PBEsol run on Ga4TeSeS2, neutral S-on-Se antisite in a sheet, 32-atom cell (remark: doubtful) finished: ionization potential = 5.61 eV
r2SCAN run on FePt2Au (R-3m), (11-20) surface, 8.3 Å thin film finished: mean distance to the nearest neighbour = 2.592 Å, distance between the film's outermost nuclei = 7.111 Å, shortest distance between two atoms = 2.443 Å
r2SCAN run on K2S3 (Cmc21), (100) surface, 7.2 Å film finished: electron affinity = 2.81 eV
WC run on AgHgSI (Pmma), Te substituting for I (6-fold site), 1 in 8 finished: net spin moment of the cell = 1 μB, largest spin moment on one atom = 0.502 μB
PBEsol run on Cd2SSe (Pmm2) finished: lattice constant a = 4.214 Å, lattice constant b = 12.67 Å, lattice constant c = 5.947 Å
HISS run on Y2Nb2C3 (P-1), v_C^0 defect (next to 2 Nb), calculated in a cell of 35 atoms finished: density of states within about 0.4 eV of the Fermi level = 0.374 states/eV per atom
r2SCAN run on TaCoNiAl (F-43m), (110) surface, 4.2 Å thin film finished: work function = 4.67 eV
r2SCAN run on MnFePd2Ni4 (Pm), Pt substituting for Pd (site 2 of 4), 25% Pt finished: density of states within about 0.4 eV of the Fermi level = 0.511 states/eV per atom, spin polarisation near the Fermi level = -44.52 %, net spin moment of the cell = 20.98 μB, largest spin moment on one atom = 3.901 μB
rVV10 run on ordered HfSe1.25S0.75 (Pm) finished: bulk modulus = 36 GPa
HSE06 run on Tl2MnCl2Br4 (I4/mmm) (remark: doubtful) finished: computed widest gap near the Fermi level = 1.044 eV
MACE-MPA-0 (machine-learned potential) run on Y2Pt2Sn (P4/mbm) finished: volume = 22.4 Å³ per atom
PBEsol run on Sc2AgGa2 (C2/m), (010) surface, 8.5 Å thin film finished: density of states within about 0.2 eV of the Fermi level = 0.884 states/eV per atom
HSE06 run on LaLuO3 (R-3) finished: formation energy = -3.61 eV per atom
r2SCAN run on Cu2CdSiS2Se2 (Fmm2), (110) surface, 8.3 Å thin film finished: computed smallest direct gap = 0.573 eV
HSE06 run on Li2BF5 (I41/amd), neutral B vacancy, 32-atom cell, from the pure elements (remark: doubtful: it includes the strain energy of another functional's geometry) finished: formation energy = 16.09 eV
LDA run on magnesium boron nitride (P4/mmm), Cd_B defect, 1 in every 4 substituted (remark: doubtful: a missing or small moment may come from starting with too little spin, or none) finished: net spin moment of the cell = 0.000 μB, largest spin moment on one atom = 0.000 μB